{"compound": "low-density amorphous InGaZnO4 (5.24 g/cm³)", "system": "O atom (bonded to 1 In, 2 Ga and 1 Zn; 2.80 Å from the defect) at an O vacancy (charge 0; the missing O was bonded to 1 In and 2 Zn; nearest metals In at 1.7 Å, Zn at 1.7 Å, Zn at 2.9 Å, Ga at 3.1 Å and Ga at 3.3 Å)", "method": "r²SCAN", "remark": "such values missed their lab check; a learned potential made the glass", "nuclear quadrupole coupling constant C_Q of ¹⁷O [MHz]": -3.34, "EFG tensor asymmetry": 0.43}
{"compound": "amorphous InGaZnO_x (In/Ga/Zn molar ratio 1/1/4)", "system": "O atom (bonded to 1 In, 1 Ga and 2 Zn at 1.85 to 2.11 Å), pristine, quenched model 1", "method": "LAK on r2SCAN geometries", "remark": "such values missed their lab check; a learned potential made the glass", "nuclear quadrupole coupling constant C_Q of ¹⁷O [MHz]": 2.16}
{"compound": "amorphous In-Ga-Zn oxide (In:Ga:Zn = 10:1:1)", "system": "O atom (bonded to 2 In and 1 Ga; 3.20 Å from the defect) at an O vacancy holding one H (charge -1; as H on metal; the missing O was bonded to 4 In; nearest metals In at 1.7 Å, In at 1.9 Å, In at 2.2 Å, In at 3.1 Å and In at 3.7 Å)", "method": "LAK on r2SCAN geometries", "remark": "such values missed their lab check; a learned potential made the glass; it may ionize in a larger cell; metals trap two of the electrons, and in HSE06 such forms are almost never as stable as charge +1", "nuclear quadrupole coupling constant C_Q of ¹⁷O [MHz]": 3.06}
{"compound": "non-crystalline In-Zn oxide of metal composition In:Zn = 5:1", "system": "O atom (bonded to 3 In; 2.98 Å from the defect) at an O vacancy holding one H (charge -1; as H on metal; the missing O was bonded to 3 In; nearest metals In at 1.9 Å, In at 2.0 Å, In at 2.4 Å, In at 2.7 Å and Zn at 4.0 Å)", "method": "HSE06 on r2SCAN geometries", "remark": "such values missed their lab check; a learned potential made the glass; the structure isn't a minimum in HSE06; it may ionize in a larger cell; metals trap two of the electrons, and in HSE06 such forms are almost never as stable as charge +1; the sign means little, as η is near 1", "nuclear quadrupole coupling constant C_Q of ¹⁷O [MHz]": 4.52}